Computed values

Fe2CoPd (P4/mmm), Rh substituting for Co (14-fold site), 8.33% Rh | DFT-PBEsol | electronic DOS in a window of about ±0.4 eV centered on the Fermi energy: 0.860 states/eV per atom | spin polarization near the Fermi level: -62.13 % | total magnetization of the cell: 91.47 μ_B | highest spin moment of any atom: 3.005 μ_B
LaNiO2 (P4/mmm), Sc substituting for Ni, 1 in 8 | DFT-PBEsol (remark: doubtful) | electronic DOS in a window of about ±0.4 eV centered on the Fermi energy: 0.197 states/eV per atom | spin polarization near the Fermi level: -7.50 % | total magnetization of the cell: 1.5 μ_B | highest spin moment of any atom: 0.718 μ_B
NiAu₇ (Fm3̄m) | DFT-r2SCAN (remark: doubtful) | electronic DOS in a window of about ±0.4 eV centered on the Fermi energy: 0.471 states/eV per atom
Mg₂MnIr₅B₂ (P4/mbm), neutral Ir(Mn) defect, 40-atom simulation cell | MS-B86bl (remark: not the ground state) | electronic DOS in a window of about ±0.4 eV centered on the Fermi energy: 0.397 states/eV per atom | spin polarization near the Fermi level: 30.41 % | total magnetization of the cell: 8.65 μ_B | highest spin moment of any atom: 3.208 μ_B